DFT results

| compound | space group | system | method | remark | result |
|---|---|---|---|---|---|
| interstitial H atom in the vicinity of the a-La2O3/a-HfO2 interface | - | 5.3 Å into the amorphous La2O3 from interface 2, bonded to 1 La + 1 O at charge +1, bonded to 3 La at charge -1, Fermi level at the VBM of amorphous La2O3, against H2 molecules | HISS | one site in one model; includes a wider rearrangement of the stack; not checked against measurements | formation energy, charge state -1 3.13 eV |
| Rh(C2H4)2(acac) adsorbed on Rh(111) precovered with 5.7 NH per nm² | - | 1.57 nm² cell, acac: acetylacetonate | RPBE//rev-vdW-DF2 | the same calculation in rev-vdW-DF2 missed its lab check on clean surfaces; it may split as it lands; it binds differently on the clean surface | adsorption energy relative to that on the clean surface (positive = destabilized) -0.08 eV |
| bare monoclinic ZrO2(-111) | - | band of the antisymmetric C-H stretch of CH3 bonded to N (the higher in wavenumber of 2 such; one mode per cell) at the reacting site after the step SiMe3(NMe2) → SiMe3* + NMe2*, 1.3 nm² cell | rev-vdW-DF2 | not checked against measurements; the product may have lower forms | IR intensity per cell with the field normal to the surface 3.2 km/mol |
| diffusion of the pair of substitutional P and a vacancy on Si sites along the (011) twin boundary in MnP-type NiSi | - | - | RPBE | not checked against measurements | defect formation energy at the boundary minus that of the same defect in bulk NiSi -0.25 eV |
| elementary step H2* → 2 H* on the Al/Co-terminated (110) surface of CoAl bearing 7.7 preadsorbed CH3 per nm² | - | 0.91 nm² cell | r2SCAN+rVV10//rev-vdW-DF2 | the same calculation in rev-vdW-DF2 missed its lab check on clean surfaces' barriers; the slab's lower magnetic state isn't used; the clean surface's value is doubtful; it binds differently on the clean surface | ETS(covered) − ETS(clean), both relative to the gas phase 1.11 eV |
| wurtzite GaN | P63mc | Si on Ga's site next to interstitial F, charge 0, Cs symmetry, local vibrational mode: the 4th highest of 10 found about its light atoms, mostly of atoms other than the defect's Si and F | r2SCAN meta-GGA | further local modes may be missing; may lie within the host's longitudinal optical band | harmonic vibrational frequency shift on substituting ³⁰Si for the defect's ²⁸Si -1.1 cm^-1 |
| 4H-CSi | No. 186 | Ge-on-Si substitution paired with a vanadium-on-Si substitution, 4H polytype, charge +1, on the Si site with 4 C at 1.89 to 1.90 Å and the Si site with 4 C at 1.88 to 1.89 Å, atom: Ge with 4 C at 1.95 to 1.99 Å, part of the defect | PBEsol ΔSCF on r2SCAN geometries | such values missed their lab check | Ge 2p core-level shift with respect to Ge_Si in the 0 charge state 0.45 eV |
| reaction NiCp(NO)* → Ni(NO)* + (Cp)* on Ni(111) | - | - | harmonic transition-state theory on r2SCAN+rVV10//rev-vdW-DF2 | the same calculation in rev-vdW-DF2 missed its lab check on barriers; only an estimate, as no saddle converged | log10(kf/s⁻¹) at 200 °C 5.0; log10(kf/s⁻¹) at 300 °C 6.3; log10(kf/s⁻¹) at 400 °C 7.1; log10 of the reactive sticking coefficient at 300 °C 0.0 |